crystal, symmetry, system, theory, remark, result
TaHfSi2C4, "P3m1, no. 156", "N_C defect (next to 3 Hf and 1 Ta), 25% N-doped", vdW-DF3-opt2, -, density of electronic states g(E) within roughly 0.4 eV on either side of the Fermi level 0.259 states/eV per atom
MnCoGe, P31m, "neutral Co vacancy, 27-atom cell", PBEsol+DMFT, -, largest long-lived d-shell local moment in the paramagnetic state 3.101 μB; maximum equal-time d-shell moment 3.343 μB
Sn6CuAu7Pd2, "Pm, no. 6", "Ag_Au defect (site 6 of 7), 1 out of 14", HSE06, -, density of electronic states g(E) within roughly 0.4 eV on either side of the Fermi level 0.290 states/eV per atom
SrRaBr4, "R-3m, no. 166", "neutral Sr_i defect, 24 atoms/cell", r²SCAN, "doubtful: the moment doesn't fit the electron count, so bands are partly filled on this k-mesh", calculated widest band gap in the vicinity of the Fermi level 4.491 eV; calculated HOMO-LUMO gap 0.000 eV
K2HOCl(100) slab, "P21/m, no. 11", d_slab = 12.1 Å, WC, -, ionisation energy 4.19 eV
Nb5Ta6, "C2/m, no. 12", -, HSE06, -, density of electronic states g(E) within roughly 0.4 eV on either side of the Fermi level 1.109 states/eV per atom
ZnSr2GeN(010) slab, "P21/m, no. 11", d_slab = 7.5 Å, r2SCAN+D3(BJ)-ATM, -, workfunction 2.92 eV
ordered ScP0.5As0.5(11-20) slab, "R-3m, no. 166", d_slab = 7.5 Å, HISS, doubtful, calculated direct band gap 0.907 eV
Al6Ag5(001) slab, "C2/m, no. 12", d_slab = 13.3 Å, MS0, doubtful, density of electronic states g(E) within roughly 0.2 eV on either side of the Fermi level 0.371 states/eV per atom
GaCrAg2F8, "Cmmm, no. 65", "neutral Vac_F defect (next to 1 Cr), 24-atom supercell, referenced to the pure elements", vdW-DF-cx, doubtful: it includes the strain energy of another functional's geometry, formation energy E_f 4.36 eV
TiCoSi4, R-3m, "(11-20) surface, 7.2 Å film", GGA-PBEsol, -, workfunction 4.63 eV
Fe3V2Si(10-10) slab, "P63/mmc, no. 194", d_slab = 12.0 Å, GGA-PBEsol, doubtful, workfunction 4.65 eV
Nb2B3(001) slab, "Cmcm, no. 63", d_slab = 6.2 Å, HSE06, doubtful: it includes the strain energy of another functional's geometry, specific surface energy 3.38 J/m²
MgHfPtPd, F-43m, -, OFR2, doubtful: it includes the strain energy of another functional's geometry, ΔEf -0.88 eV per atom
AlV4S8, "F-43m, no. 216", "O_S defect (3-fold site), 12.5% O-doped", HSE06, -, density of electronic states g(E) within roughly 0.4 eV on either side of the Fermi level 0.004 states/eV per atom; M_tot per cell 5 μB; highest spin moment of any atom 1.796 μB
InIrMg2O6, "R3, no. 146", "neutral Ir_i defect, 40-atom supercell, referenced to the pure elements", SevenNet-0+D3(BJ) (machine-learned potential), not the ground state, formation energy E_f 1.56 eV